{"compound": "In3Rh2", "space_group": "P-3m1, No. 164", "system": "[0001] axis strained uniaxially by -1.6%", "method": "r²SCAN", "remark": "without LO-TO splitting", "highest phonon wavenumber at q = 0 (without LO–TO splitting) [cm⁻¹]": 213}
{"compound": "SnHfGe2O8", "space_group": "I-4, No. 82", "method": "PBEsol", "formation energy [eV/atom]": -2.15}
{"compound": "Ba3CaTe4", "space_group": "Cmmm", "system": "+2% biaxial strain in the (001) plane", "method": "HSE06", "calculated band-gap energy [eV]": 2.26}
{"compound": "AlGaN2", "space_group": "P-4m2, No. 115", "method": "GW (G0W0 from r²SCAN)", "remark": "doubtful: the differences between the cells may be largely numerical noise or rounding", "calculated minimum direct band gap [eV]": 4.437}
{"compound": "InRuZr2", "space_group": "P4/mmm, No. 123", "system": "16 GPa", "method": "PBEsol", "volume per atom [Å³/atom]": 17.5}
{"compound": "LuAgOS", "space_group": "Cmme", "method": "HSE06", "calculated minimum direct band gap [eV]": 2.231}
{"compound": "CuCa", "space_group": "Cmcm, No. 63", "system": "in the SrCu lattice", "method": "PBEsol", "remark": "without LO-TO splitting", "highest phonon wavenumber at q = 0 (without LO–TO splitting) [cm⁻¹]": 181}
{"compound": "ZnMgTe2", "space_group": "P-4m2, No. 115", "system": "under biaxial strain of +0.5% in the (100) plane", "method": "r²SCAN", "energy relative to the unstrained structure [meV per atom]": 0.380, "average in-plane stress (tensile positive) [GPa]": 0.414}
{"compound": "Cu2NiCo", "space_group": "I-4m2, No. 119", "method": "r²SCAN", "magnetic moment per atom [μB per atom]": 0.59}
{"compound": "Zn2BeTe3", "space_group": "Imm2, No. 44", "method": "r²SCAN", "volume per atom [Å³/atom]": 26.5}
{"compound": "TlNaSSe", "space_group": "I2_12_12_1, No. 24", "method": "r²SCAN", "remark": "without LO-TO splitting", "highest phonon wavenumber at q = 0 (without LO–TO splitting) [cm⁻¹]": 273}
{"compound": "AuInSc2O6", "space_group": "P-1, No. 2", "method": "r²SCAN+D3(BJ)", "remark": "doubtful", "mh* (harmonic average over directions) [m_0]": 3.417}
{"compound": "SrGaH5", "space_group": "F-43m", "method": "HSE06+BSE", "BSE refractive index at 589 nm": 2.492}
{"compound": "ZnRh2Ir", "space_group": "I-4m2, No. 119", "method": "HISS", "average DOS within approximately ±0.2 eV of the Fermi level [states/eV per atom]": 0.474, "mean Fermi velocity ⟨vF⟩ [10⁵ m/s]": 4.968}
{"compound": "Pt8Zr", "space_group": "I4/mmm, No. 139", "method": "HSE06", "average DOS within approximately ±0.2 eV of the Fermi level [states/eV per atom]": 0.709}
{"compound": "Si2CGe", "space_group": "R3m, No. 160", "method": "LAK", "average DOS within approximately ±0.2 eV of the Fermi level [states/eV per atom]": 0.121}